Calculations on AlRu2Ti(1 1 0) (space group P4/mmm, tetragonal) (8.5 Å thick layer) with DFT (r2SCAN) yield an average nearest-neighbor distance ⟨dNN⟩ of 2.577 angstrom, a film thickness (nucleus to nucleus) of 6.385 angstrom and a shortest nearest-neighbor distance of 2.559 angstrom.
With DFT (PBEsol), we obtain for a neutral Co vacancy in Ta2CoAl3 (space group R-3m) (24-atom cell) a DOS near EF (about ±0.4 eV) of 0.792 states/eV per atom.
Calculations on Ti2Pt3 (space group Cmcm) with r²SCAN+SOC yield a DOS near EF (about ±0.2 eV) of 0.587 states/eV per atom.
With DFT (r2SCAN), we obtain for Pb substituting for Sn in Sc2Pd2Sn (space group P4/mbm) (1 in 6) a lattice parameter along the a axis of 7.503 angstrom, a unit-cell edge length c of 3.386 angstrom, an avg. dopant–NN distance (14 neighbors) of 3.224 angstrom and a ΔV_atom/V_atom of 0.445 %.
Calculations on the neutral Se vacancy (V_Se) in CoK5O2Se (space group P4/mmm, tetragonal) (36 atoms/cell) with vdW-DF-C09 yield a M_tot per cell of 8 μB and a largest atomic spin magnetic moment of 1.664 μB.
With DFT (r2SCAN), we obtain for FeGaV(1 1 0) (space group I4mm, tetragonal) (14.1 Å thick layer) a γ_surf of 1.93 J m⁻².
Calculations on Cr2MnO8Sr (space group P-3, trigonal) with PBEsol+DMFT (remark: not the ground state) yield a largest lasting magnetic moment of any d shell in the paramagnetic regime of 4.640 μB and a max. d-shell μ_inst of 4.681 μB.
Calculations on S-site Se (Se_S) (site 3 of 4) in MgMo3S4 (space group P-1, triclinic) (site fraction 1/16) with hybrid DFT (HSE06) yield a substitutional energy of 0.31 eV.
With PBEsol+DMFT, we obtain for the neutral Si vacancy (V_Si) (3-fold site) in CoScSi2Ti (space group C2/m, monoclinic) (30 atoms/cell) a largest lasting magnetic moment of any d shell in the paramagnetic regime of 0.195 μB and a max. d-shell μ_inst of 1.646 μB.
With DFT (PBEsol), we obtain for Ag-site Au (Au_Ag) in L21 Ag2InSc (site fraction 1/16) a DOS near EF (about ±0.4 eV) of 0.391 states/eV per atom.
Calculations on Nb2PdSi2 (space group P4/mbm, tetragonal) with rev-vdW-DF2 yield a DOS near EF (about ±0.2 eV) of 0.562 states/eV per atom.
Calculations on Ga-site In (In_Ga) (next to 4 Sb) in Al2AsGa4Sb5 (space group P1, triclinic) (site fraction 1/12) with DFT (PBEsol) yield a substitutional energy of 0.22 eV.
Calculations on AgSbHF5 (space group I4mm) with HSEsol yield a calculated bandgap energy of 3.28 eV.
With hybrid DFT (HSE06), we obtain for V substituting for Zn in ilmenite-type ZnTiO3 (space group R-3) (12.5% V) a lattice parameter along the a axis of 5.070 angstrom, a unit-cell edge length c of 13.93 angstrom, an avg. dopant–NN distance (6 neighbors) of 2.119 angstrom and a ΔV_atom/V_atom of 0.211 %.
With DFT (PBEsol), we obtain for Ag2AlTe3(0 1 0) (space group Cc, monoclinic) (19.9 Å thick layer) a DOS near EF (about ±0.2 eV) of 0.584 states/eV per atom.
With N12, we obtain for Ba2N4Sc (space group I4/mmm, tetragonal) a DOS near EF (about ±0.4 eV) of 1.060 states/eV per atom.
With hybrid DFT (HSE06), we obtain for the (11-20) surface of Y3N2 (space group R-3m) (3.5 Å film) a calculated bandgap energy of 0.00 eV.
Calculations on SeSn2Te2 (space group R-3m, rhombohedral) with DFT-LDA yield a lowest q = 0 optical phonon frequency ν_opt (minus sign if imaginary) of 46.43 cm^-1.
Calculations on Ni-site Cu (Cu_Ni) in NiRh2Sc (space group P4/mmm, tetragonal) (site fraction 1/8) with DFT (r2SCAN) yield a DOS near EF (about ±0.4 eV) of 0.990 states/eV per atom.
Calculations on As2CoU(1 0 0) (space group P4/nmm, tetragonal) (7.8 Å thick layer) with DFT-LDA (remark: doubtful: it includes the strain energy of another functional's geometry) yield a γ_surf of 1.50 J m⁻².
Calculations on SnTi3(0 1 0) (space group Cmcm, orthorhombic) (15.6 Å thick layer) with DFT (r2SCAN) yield a γ_surf of 1.67 J m⁻².
Calculations on Au4Si(0 0 1) (space group C2221, orthorhombic) (11.7 Å thick layer) with hybrid DFT (HSE06) yield a DOS near EF (about ±0.2 eV) of 0.246 states/eV per atom.
With DFT (PBEsol), we obtain for Co2Ga5Sr (space group Immm, orthorhombic) a lattice parameter along the a axis of 3.964 angstrom, a b-axis length of 6.853 angstrom and a unit-cell edge length c of 9.940 angstrom.
With r²SCAN-L, we obtain for C7GeSi7Sn (space group P3m1, trigonal) a DOS near EF (about ±0.4 eV) of 0.128 states/eV per atom.
With DFT (PBEsol), we obtain for a (100)-oriented film of HfOTi2 (~9 Å thick, indexed on the ordered crystal's axes) an electron work function of 4.01 eV.
Calculations on TaNb2W2Mo (space group Cmmm) with DFT (r2SCAN) yield a lattice parameter along the a axis of 3.219 angstrom, a b-axis length of 4.597 angstrom, a unit-cell edge length c of 13.57 angstrom, a theoretical density of 13.74 g/cm3, an average nearest-neighbor distance ⟨dNN⟩ of 2.770 angstrom and a shortest nearest-neighbor distance of 2.765 angstrom.
With HSE12, we obtain for a free-standing 2D crystal of Sb6SeTe8 a conduction band minimum below the vacuum level of 4.28 eV.
With PET-OMat-S (machine-learned potential), we obtain for Hf2Ir3Mg (space group P4/mmm, tetragonal) an enthalpy of formation of -0.83 eV per atom.
With BLYP, we obtain for Cu2InPd3 (space group C2/m, monoclinic) a DOS near EF (about ±0.4 eV) of 0.284 states/eV per atom.
Calculations on a sheet of HfSeTe (space group Pm) (1 layer) with HSE06+D3(BJ) (remark: doubtful) yield a calculated bandgap energy of 0.34 eV.
Calculations on PTe2Y3(10-10) (space group P-3m1, trigonal) (7.1 Å thick layer) with SCAN+rVV10 yield an electron work function of 3.62 eV.
With r²SCAN+rVV10, we obtain for a neutral S-on-Te antisite defect (S_Te) (site 1 of 2) in AsSSn4Te2 (space group P2/m, monoclinic) (32-atom supercell, referenced to the pure elements) an E_f of -0.24 eV.